Crystal, System, Theory, Remark, Stable charge across the gap of amorphous InGaZnO4 [e]
oxygen vacancy (V_O) close to the interface between amorphous HfO2 and amorphous InGaZnO4, "mixed Ga/In coordination (1 Ga, 2 In), 5.2 Å inside a-InGaZnO4 from interface 2", r2SCAN, one site in one model; shallow levels aren't counted; includes a wider rearrangement of the stack; a lower structure may be missing, 2
an O vacancy near the interface of amorphous Al2O3 on amorphous InGaZnO4, 2.0 Å into the amorphous Al2O3 from interface 2, TASK, one site in one model; shallow levels aren't counted; a lower structure may be missing, 2
O vacancy with added F near the amorphous SiO2/amorphous InGaZnO4 interface, "within non-crystalline InGaZnO4, 0.8 Å from interface no. 1", HSE06, one site in one model; shallow levels aren't counted, 1